DFT results

crystal  case  method  remark  lg of the substrate-to-substrate uptake rate ratio, W(110) divided by SiO2, T = 150 °C  lg of the substrate-to-substrate uptake rate ratio, W(110) divided by SiO2, T = 250 °C
bare W(110) as against amorphous SiO2 with 4.1 × 10¹⁴ OH/cm²  initial uptake of AlCl3 after the inhibitor (dimethylamino)trimethylsilane (100 Pa; a layer with a one-molecule gap in each cell wherever it stays), precursor partial pressure 10 Pa  transition-state theory on r²SCAN+rVV10 (no better than guessing on published processes)  this method missed its lab check on sticking probabilities; first steps on ideal surfaces, not a film's selectivity; one patch of a glass that a learned potential made; the reference surface relaxed to a lower form; the slab has a lower form; this approach missed its lab check on selectivity; uptake on SiO2 may be too high; uptake on W(110) may be too high  0.0  0.0